DFT results

Q: What does r2SCAN+rVV10 give for H4NiO2F2 (C2/m)?
A: The volume is 8 Å³ per atom.